Simulation summary

transition-state theory on r²SCAN+rVV10 run on bare Co(0001), reaction MoO2Cl2 → MoOCl2* + O* at a full inhibitor layer of (dimethylamino)trimethylsilane (bound by SiMe3(NMe2) → SiC5H14N* + ½ H2; 2.0 per nm²), less one molecule per cell,, 1.47 nm² cell, gas at 10 Pa (remark: not checked against measurements; with estimated vibrations) finished: log10 of the prefactor of the reaction from the adsorbed state in s⁻¹ (400 °C) = 13.2, log10 of the rate constant of the reaction from the adsorbed state in s⁻¹ (400 °C) = 9.1
HSE06 (partly with r²SCAN force constants) + T-matrix and Boltzmann transport run on gallium(III) nitride, substitutional Ag impurity at the Ga site (Ag_Ga), charge -2, no free-carrier scattering, 1e20 defects/cm³, 300 K, relaxation-time approximation (remark: the same calculation in r2SCAN missed its lab check on dopants that give free carriers; the defect's scattering is probably a little low) finished: phonon frequency (below which 50% of the heat is carried) = 1.8 THz, phonon mean free path (below which 50% of the heat is carried) = 660 nm
r²SCAN with semicore states run on low-density amorphous InGaZnO4 (5.24 g/cm³), O atom (bonded to 3 In and 1 Zn at 1.98 to 2.23 Å), defect-free, quenched sample 1 (remark: such values missed their lab check; a learned potential made the glass) finished: quadrupole coupling C_Q of ¹⁷O = -2.32 MHz
r²SCAN + Boltzmann transport with a constant mean free path run on monoclinic Nb6C5, r2SCAN structure, axes c < a < b (remark: this method missed its lab check; the bands' parts of the mean Hall coefficient nearly cancel, so unequal scattering could change even its sign) finished: ordinary weak-field Hall coefficient at 295 K (negative if electron-like) (averaged over directions) = -2.78 ×10⁻¹⁰ m³/C
r²SCAN+rVV10 run on tetragonal ZrO2:Al,W (P42/nmc, 12.5% Al and 6.25% W relative to all cations), stress-free, one quasi-random Zr26Al4W2O64 cell (remark: not checked against measurements; the tetragonal cell is distorted, and is tetragonal only on average) finished: Hill bulk modulus = 185 GPa, Hill shear modulus = 65 GPa
optB88-vdW//rev-vdW-DF2 run on the reaction CO2* → CO* + O* on Ir(111) precovered with 5.8 CO per nm², 1.03 nm² cell (remark: not checked against measurements) finished: reaction energy (each species adsorbed separately) = -0.42 eV
r²SCAN+rVV10 run on HF-adsorbed rutile TiO2(110) (surface density 0.9 HF nm⁻², no preadsorbed species), 1.15 nm² cell (remark: sensitive to the slab's thickness) finished: mean Bader charge before the modification (surface O bonded to 1 H of the added atoms) = -1.04 e, mean Bader charge after the modification (surface O bonded to 1 H of the added atoms) = -1.23 e, mean length of the intact back bonds to Ti before the modification (surface O bonded to 1 H of the added atoms) = 1.817 Å, mean length of the intact back bonds to Ti after the modification (surface O bonded to 1 H of the added atoms) = 2.012 Å
r²SCAN+rVV10 run on TiO2 in the rutile structure with Sc on 2 of the Ti sites and 1 O site left vacant in 8 formula units, lowest arrangement found, (001) film at +2% biaxial strain, space group Imm2 (remark: not checked against measurements) finished: strain energy relative to the stress-free cell = 23.1 meV per formula unit, mean in-plane stress (positive if tensile) = 5.4 GPa
B3LYP-D4/C-PCM with no outer waters run on [Zr(NH3)(OH)4(H2O)] in aqueous solution, distorted octahedral, singlet finished: highest harmonic wavenumber = 3849 cm-1
r²SCAN+rVV10 run on polar orthorhombic (Pca21) HfO2 with Ti on 6.25% of the cation sites, (001) film at -1% biaxial strain, one quasi-random Hf30Ti2O64 cell, uniform polarization reversal with oxygen crossing the cation planes, through Pbcm finished: volume per cation site (at the transition state) = 31.89 Å³, calculated band gap (at the transition state) = 3.51 eV
PBE0-D3(BJ)//ωB97X-D3(BJ) run on the gas-phase dissociative ionization e⁻ + SrCl2 → SrCl⁺ + Cl + 2 e⁻ (remark: not checked against measurements) finished: thermochemical threshold energy at 0 K = 10.37 eV
DD-PBE0 on HSE06 geometries run on zinc-blende GaAs in F-43m, vacancy of As next to interstitial H, charge -1, spin 1/2, about C1 symmetry, nucleus: Ga with 4 As at 2.45 to 2.46 Å, 4.13 Å from the atom with the most spin (remark: this charge is never the stable one) finished: net spin on the atom (in its Voronoi cell) = 0.029 electrons
PBE0-D3(BJ) run on gaseous Mo((CH3)3CN)2(N(CH3)2)2 finished: dipole moment = 0.22 D, HOMO energy = -5.50 eV, calculated HOMO-LUMO gap = 5.09 eV, zero-point energy = 1093.5 kJ/mol, standard entropy at 298 K = 686 J/(mol K)
r²SCAN + a Boltzmann size-effect model run on B19 MoIr, (110) top surface, current in that plane and perpendicular to [001], single crystal with fully diffuse surfaces (remark: not checked against measurements; its bulk resistivity comes from a calculation that missed its lab check; the phonons aren't converged) finished: square-wire resistivity at 295 K (5 nm wide) = 24.5 μΩ cm, square-wire resistivity at 295 K (10 nm wide) = 17.8 μΩ cm, square-wire resistivity at 295 K (20 nm wide) = 14.4 μΩ cm
ωB97M-V//ωB97X-D3(BJ) run on gas-phase dissociation In(NHMe)3⁻ → In(NHMe)2⁻ + NHMe (remark: not checked against measurements) finished: dissociation energy at 0 K = 1.32 eV
DFT-HSE06 run on diamond cubic Si in Fd-3m, In on Si's site, charge 0, spin 1/2, about Cs symmetry, nucleus: Si with 4 Si at 2.35 to 2.36 Å, 6.14 Å from the atom with the most spin, mean of 2 alike (remark: the cell is far too small for this state) finished: net spin on the atom (in its Voronoi cell) = 0.022 electrons, net p spin on the atom (in its PAW sphere) = 0.010 electrons, net d spin on the atom (in its PAW sphere) = 0.001 electrons
transition-state theory with Eckart tunneling on r²SCAN-D4//ωB97X-D3(BJ) run on gas-phase reaction WCl5 + B(OH)(OSiH3)2 → W(OB(OSiH3)2)Cl4 + HCl, second reactant: a molecular model of boron's hydroxyl; surface modeled: silica (remark: not checked against measurements; strong spin-orbit coupling is left out) finished: log10 of the rate constant in cm³ molecule⁻¹ s⁻¹ (100 °C, high-pressure limit) = -16.6, log10 of the rate constant in cm³ molecule⁻¹ s⁻¹ (200 °C, high-pressure limit) = -16.4, log10 of the rate constant in cm³ molecule⁻¹ s⁻¹ (300 °C, high-pressure limit) = -16.2, log10 of the rate constant in cm³ molecule⁻¹ s⁻¹ (400 °C, high-pressure limit) = -16.1
HSE06 on r²SCAN geometries run on a-In–Ga–Zn–O with cation ratio In:Ga:Zn = 1:1:2, Zn atom (bonded to 4 O at 1.87 to 2.17 Å), defect-free, quenched sample 1 (remark: such values missed their lab check; a learned potential made the glass; the sign means little, as η is near 1) finished: quadrupole coupling C_Q of ⁶⁷Zn = 29.3 MHz
LDA on r²SCAN+rVV10 geometries run on (0001) slab in vacuum with 3 cation layers cleaved from bulk wurtzite ZnO (space group P6_3mc), 2×2 cell, with 1 × (O²⁻ added on the positive face and O²⁻ taken off on the negative face) per 36 Å² cell (remark: not checked against measurements) finished: surface energy (mean of both faces) = 1.63 J/m², energy relative to the bulk wurtzite (P63mc) phase = 613.4 meV per cation, vacuum level at the polarization's positive face minus that at its negative face = -0.21 eV
harmonic transition-state theory on optB88-vdW//rev-vdW-DF2 run on *SiCl2SiCl3 → *SiCl3 + *SiCl2 on the Si-terminated (111) facet of CoSi2 (remark: the same calculation in rev-vdW-DF2 missed its lab check on barriers) finished: log10 of the forward rate constant in s⁻¹ (200 °C) = 6.3, log10 of the forward rate constant in s⁻¹ (300 °C) = 7.4, log10 of the forward rate constant in s⁻¹ (400 °C) = 8.1, log10 of the backward rate constant in s⁻¹ (300 °C, per site at unit coverages) = 2.0
ωB97M-V//r²SCAN+rVV10 run on a-SiO2 surface, OH coverage 4.1 nm⁻², etch step (*O)SiF3 + HF(g) → *OH + SiF4(g) (HF breaking the last Si-O back bond, with a neighbouring group of the surface as the proton's relay; once the site has reacted with 1 HF), at a site where one Si atom starts bonded to F at 1.56, F at 1.57, F at 1.57, O at 1.59 Å, 1.45 nm² cell (remark: r2SCAN+rVV10 missed its lab check on barriers; a higher saddle may lie on the way; a lower path may exist; one patch of a glass that a learned potential made; one site of one small amorphous model; the saddle covers only a later part of the step; the surface is metastable, as it has a lower form) finished: activation barrier (from the adsorbed state) = 2.42 eV, transition-state energy (relative to the separated reactants) = 1.74 eV
transition-state theory on optB88-vdW//r²SCAN+rVV10 run on clean copper (111) surface, reaction HfCpCl3 → Hf(C5H5)Cl2* + Cl* (HfCpCl3 = trichloro(cyclopentadienyl)hafnium) at a full inhibitor layer of butanethiol (bound by BuSH → C4H9S* + ½ H2; 6.1 per nm²), less one molecule per cell,, 1.48 nm² cell, gas at 10 Pa (remark: not checked against measurements; a product has no bond to the surface, and might desorb; the product can fall back, so it assumes a further step that takes 1 s; with estimated vibrations) finished: log10 of the net rate per site in s⁻¹, ignoring competing reactions (150 °C) = -26.5, log10 of the net rate per site in s⁻¹, ignoring competing reactions (250 °C) = -22.6, log10 of the net rate per site in s⁻¹, ignoring competing reactions (350 °C) = -21.1
ωB97M-V/SMD//B3LYP-D4 run on Si–H bond cleavage by aqueous NH3 in Si(OSiH3)3-H (a cluster model of the native oxide on Si), 3 further explicit waters, etchant at 1 mol/L, associative path (remark: this method missed its lab check) finished: Gibbs energy of the reactant complex relative to the separated reactants (25 °C) = 38.5 kJ/mol, Gibbs energy of the first transition state relative to the separated reactants (Si-N forms and Si-O forms, 25 °C) = 83.3 kJ/mol, Gibbs energy of the intermediate relative to the separated reactants (adduct, 25 °C) = 70.2 kJ/mol, Gibbs energy of the second transition state relative to the separated reactants (Si-H breaks and 3 H transfers, 25 °C) = 133.0 kJ/mol, Gibbs energy of the product complex relative to the separated reactants (25 °C) = -37.4 kJ/mol
DFT-PBEsol run on Al0.67Sc0.33N in the flat-layer P6_3/mmc-type hexagonal structure (planarity imposed), 16.7% of cation sites occupied by La, clamped to the wurtzite phase's (0001) plane at +3% biaxial strain, one quasi-random Al24Sc16La8N48 cell (remark: not checked against measurements) finished: energy relative to the wurtzite film = 110.5 meV per formula unit
DFT-r2SCAN run on cubic gold in Fm-3m, Cl interstitial defect (Cl_i) (remark: not checked against measurements; may not be converged with the cell's size) finished: formation energy relative to that of Cl's most stable site = 1.80 eV
r²SCAN on r²SCAN+rVV10 geometries run on non-crystalline SiOCN with 11 atom % H (represented by Si40O40N18C10H14), reaction Si-N + H2 → Si-H + H-N of one molecule with one Si-N bond, at one 1.73 Å bond picked for a low transition state, with the attacked Si bonded to 2 O, 1 N and 1 C, and the leaving N to 3 Si at angles of 107° and 135° to the bond (remark: barely checked against measurements; the glass is a bond-switching model; probably about 0.2 eV too low, to judge by coupled cluster on molecules; the highest of 2 saddles; the attacked bond doesn't fully break) finished: transition-state energy (relative to the free gas and the empty glass) = 2.13 eV, activation barrier (from the molecule's lowest state beside the bond) = 2.16 eV
CCSD(T)//ωB97X-D3(BJ) run on the gas-phase dissociative electron attachment e⁻ + SiH(NSi2H6) → Si(NSi2H6) + H⁻ (remark: not checked against measurements) finished: thermochemical threshold energy at 0 K = 2.48 eV
DFT-r2SCAN run on B20 CoSi in P213 (remark: not checked against measurements) finished: product ρλ of resistivity and mean free path (constant mean free path) = 114 ×10⁻¹⁶ Ω m²
r²SCAN+rVV10 run on indium-doped wurtzite GaN (50% of cation sites), stress-free, one quasi-random Ga24In24N48 cell (remark: not checked against measurements) finished: lattice constant a = 3.356 Å, lattice constant c = 5.433 Å
RPBE run on OH adsorbed on θ-TaN(0001) whose next N layer is fully replaced by NH, coverage 1.12 per nm², intact (remark: not checked against measurements; an idealized termination; at best metastable, as a reacted form is lower in r2SCAN+rVV10; a bond of the surface opens) finished: adsorption energy (negative if bound) = -1.91 eV
RPBE-D3//r²SCAN+rVV10 run on borazine adsorbed on hydroxylated α-Al2O3(0001), with 15.3 bridging OH per nm², coverage 0.73 per nm², intact (remark: not checked against measurements) finished: adsorption energy (negative if bound) = -0.58 eV
ωB97M(2)//PBE0-D3(BJ) run on gas-phase reaction BiH2I → BiH + HI (remark: not checked against measurements; spin-orbit coupling is treated only roughly) finished: reaction enthalpy at 298 K = 107.0 kJ/mol